Computed values

Within DFT-LDA, tungsten semicarbide (W2C) (P-31m, #162) is found to have an atomic volume of 12.2 A^3/atom.

Au2GaScO6 (P2/m, #10) was studied in r2SCAN meta-GGA, where its mean Sc–neighbor distance (4 nearest neighbors) equals 2.018 Å and its mean Ga–neighbor distance (4 nearest neighbors) equals 1.943 Å.

Within DFT (PBEsol), Li2BaSrP2 (Imm2) is found to have a calculated bandgap energy of 1.05 eV.

Within WC, SnPd2Ag (P4mm, #99) (remark: doubtful: it includes the strain energy of another functional's geometry) is found to have a formation energy of -0.22 eV atom⁻¹.

Within PET-OMat-S (machine-learned potential), Co4ScMg (F-43m, #216) is found to have an atomic volume of 13.5 A^3/atom.

Within SevenNet-0 (machine-learned potential), CuSc2Mg2 (I4/mmm, #139) is found to have a formation energy of -0.15 eV atom⁻¹.

Al2Ga5As4Sb3 (R3m, #160) (under biaxial strain of -1% in the (10-10) plane) was studied in DFT (PBEsol), where its atomic volume equals 24.9 A^3/atom.

Within r2SCAN meta-GGA, AlHF2 (C2/c, #15) is found to have an atomic volume of 10.2 A^3/atom.

GaY4N5 (C2/m, #12) was studied in HSE06 hybrid DFT, where its atomic volume equals 13.6 A^3/atom.

Zr2YN3 (I4/mmm, #139) was studied in HSE06 hybrid DFT, where its formation energy equals -1.82 eV atom⁻¹.

Within DFT-LDA, MgSbO2F (P21/m, #11) (ε_[001] = -1%, uniaxial) is found to have an E_strained − E_unstrained of 0.430 meV per atom and a tension-positive uniaxial stress of -0.984 GPa.

Within HSE06 hybrid DFT, ZnCo4Sc (F-43m, #216) (ε = +4.5% along [111], all other strain components zero) is found to have a N(E) within ~0.2 eV of E_F of 0.353 states/eV per atom, a spin polarization near E_F of 19.56 %, a largest on-site spin moment of 2.019 Bohr magnetons, an E_strained − E_unstrained of 13.10 meV per atom and a tension-positive uniaxial stress of 6.651 GPa.

RuVW4 (P4/mmm, #123) was studied in SevenNet-0 (machine-learned potential) (remark: without LO-TO splitting), where its highest-frequency Γ mode without LO–TO splitting equals 222 cm-1.

CdCu2GeSe3Te (Cm, #8) was studied in r2SCAN meta-GGA, where its formation energy equals -0.36 eV atom⁻¹.

RuSrCs2O6 (Fm-3m, #225) was studied in r2SCAN meta-GGA, where its lowest Γ-point phonon frequency excluding acoustic modes (imaginary reported as negative) equals 84.79 cm-1.

Within HSE06 hybrid DFT, VRb2F4 (I4/mmm, #139) (under biaxial strain of +0.5% in the (001) plane) is found to have a maximum zone-centre vibrational frequency of the computational cell of 480.6 cm-1, a largest on-site spin moment of 2.442 Bohr magnetons, an E_strained − E_unstrained of 0.289 meV per atom and an average of the two in-plane principal stresses (tension taken as positive) of 0.528 GPa.

ordered MgS0.25Se0.25Te0.5 (Cm, #8) was studied in r2SCAN meta-GGA, where its CBM effective mass equals 0.24 m0.

Within HSE06 hybrid DFT, CuAg3 (I4/mmm, #139) is found to have an atomic volume of 16.4 A^3/atom.

BiNbTi2 (P4/mmm, #123) was studied in MS-B86bl, where its formation energy equals -0.18 eV atom⁻¹.

Within HSEsol, TaSi2C3 (P3m1, #156) (ε_[0001] = +1%, uniaxial) is found to have a N(E) within ~0.2 eV of E_F of 0.274 states/eV per atom, an E_strained − E_unstrained of 1.525 meV per atom and a tension-positive uniaxial stress of 4.202 GPa.

Within DFT (PBEsol), TiPd7 (Fm-3m) (+3% biaxial strain in the (001) plane, other dimensions held) is found to have a N(E) within ~0.2 eV of E_F of 1.155 states/eV per atom, an E_strained − E_unstrained of 32.11 meV per atom and an average of the two in-plane principal stresses (tension taken as positive) of 10.90 GPa.

FeScF6 (R-3) was studied in LDA+U, where its net spin moment equals 0.62 μ_B/atom.

Ti4CuAl3 (P4/mmm) was studied in optB86b-vdW, where its formation energy equals -0.34 eV atom⁻¹.

TlInSeCl6 (I-4) (-0.8% uniaxial strain along [001]) was studied in DFT (PBEsol), where its orientationally averaged electronic relative permittivity ε_r,∞ equals 5.151 and its long-wavelength refractive index n_∞ averaged over polarisation directions equals 2.269.